Computed values

crystal	space group	system	theory	result
cubic Ti₃AuN	Pm3̄m, No. 221	+1% biaxial strain in the (001) plane	PBEsol+DMFT	largest lasting magnetic moment of any d shell in the paramagnetic regime 0.288 μ_B; largest equal-time local magnetic moment of any d shell 1.604 μ_B; quasiparticle mass renormalization 1.350
trigonal LiRhS₂	P3̄m1, No. 164	-	PBEsol+DMFT	largest lasting magnetic moment of any d shell in the paramagnetic regime 0.000 μ_B; largest equal-time local magnetic moment of any d shell 1.159 μ_B
trigonal VMn₃Sn₂C₂	P3m1, No. 156	-	PBEsol+DMFT	largest lasting magnetic moment of any d shell in the paramagnetic regime 1.796 μ_B; largest equal-time local magnetic moment of any d shell 2.575 μ_B
trigonal TiAs₂O₆F₂	P3̄, No. 147	-	PBEsol+DMFT	largest lasting magnetic moment of any d shell in the paramagnetic regime 0.000 μ_B; largest equal-time local magnetic moment of any d shell 1.155 μ_B
tetragonal Co₅Ni	P4/mmm, No. 123	-	PBEsol+DMFT	largest lasting magnetic moment of any d shell in the paramagnetic regime 0.810 μ_B; largest equal-time local magnetic moment of any d shell 1.620 μ_B; quasiparticle mass renormalization 2.166
fluorite-type FeSi₂	-	-	PBEsol+DMFT	largest lasting magnetic moment of any d shell in the paramagnetic regime 0.301 μ_B; largest equal-time local magnetic moment of any d shell 1.602 μ_B; quasiparticle mass renormalization 1.345
CdCu2O3	Pmmn	-	PBEsol+DMFT	largest lasting magnetic moment of any d shell in the paramagnetic regime 0.825 μ_B; largest equal-time local magnetic moment of any d shell 0.933 μ_B
PdPtGe2	Pmn21	-	PBEsol+DMFT	largest lasting magnetic moment of any d shell in the paramagnetic regime 0.008 μ_B; largest equal-time local magnetic moment of any d shell 0.777 μ_B; quasiparticle mass renormalization 1.009